Calculated properties

NiTa3S6 in Cm, double counting: fixed, kelvin: 600 by PBEsol+DMFT at 600 K with a fixed double counting, paramagnetic → paramagnet's gap by DMFT 0.0 eV, mass enhancement by DMFT 1.9, electronic heat capacity coefficient γ by DMFT, per formula unit 38.0 mJ/(mol K²), paramagnet's largest lasting local moment along one axis by DMFT 0.7 μB, largest instantaneous local moment along one axis by DMFT 1.10 μB; vs measured: NiTa3S6 (P6322): band gap 0 eV (metallic, no gap)
TlMnF4 in C2/c, double counting: following, kelvin: 600 by PBEsol+DMFT at 600 K, paramagnetic → paramagnet's gap by DMFT 2.4 eV, paramagnet's largest lasting local moment along one axis by DMFT 3.9 μB, largest instantaneous local moment along one axis by DMFT 3.98 μB
orthorhombic Co₂PtTi₂ in Cmcm, #63 by PBEsol+DMFT at 600 K with a fixed double counting, paramagnetic → paramagnet's gap by DMFT 0.0 eV, mass enhancement by DMFT 1.4, electronic heat capacity coefficient γ by DMFT, per formula unit 18.0 mJ/(mol K²), largest instantaneous local moment along one axis by DMFT 1.61 μB, paramagnet's largest lasting local moment along one axis by DMFT 0.3 μB
tetragonal CoN₂Sr₂ in I4/mmm, #139, double counting: following, kelvin: 1200 by PBEsol+DMFT at 1200 K, paramagnetic → paramagnet's gap by DMFT 1.8 eV, paramagnet's largest lasting local moment along one axis by DMFT 2.7 μB, largest instantaneous local moment along one axis by DMFT 2.83 μB
tetragonal SnTiV in I4mm, #107, double counting: fixed, kelvin: 600 by PBEsol+DMFT at 600 K with a fixed double counting, paramagnetic → paramagnet's gap by DMFT 0.0 eV, mass enhancement by DMFT 1.5, electronic heat capacity coefficient γ by DMFT, per formula unit 16.9 mJ/(mol K²), paramagnet's largest lasting local moment along one axis by DMFT 0.7 μB, largest instantaneous local moment along one axis by DMFT 2.08 μB
orthorhombic CoKNiSe₂ in C222, #21, double counting: fixed, kelvin: 600 by PBEsol+DMFT at 600 K with a fixed double counting, paramagnetic → paramagnet's gap by DMFT 0.0 eV, mass enhancement by DMFT 3.1, electronic heat capacity coefficient γ by DMFT, per formula unit 53.7 mJ/(mol K²), paramagnet's largest lasting local moment along one axis by DMFT 1.5 μB, largest instantaneous local moment along one axis by DMFT 1.90 μB
rhombohedral MnO₃Tc in R3c, #161, double counting: following, kelvin: 600 by PBEsol+DMFT at 600 K, paramagnetic → paramagnet's gap by DMFT 1.6 eV, paramagnet's largest lasting local moment along one axis by DMFT 4.8 μB, largest instantaneous local moment along one axis by DMFT 4.83 μB
tetragonal Co₂HRhTa in P4/mmm, #123, double counting: fixed, kelvin: 600 by PBEsol+DMFT at 600 K with a fixed double counting, paramagnetic → paramagnet's gap by DMFT 0.0 eV, mass enhancement by DMFT 1.5, electronic heat capacity coefficient γ by DMFT, per formula unit 16.7 mJ/(mol K²), paramagnet's largest lasting local moment along one axis by DMFT 0.3 μB, largest instantaneous local moment along one axis by DMFT 1.43 μB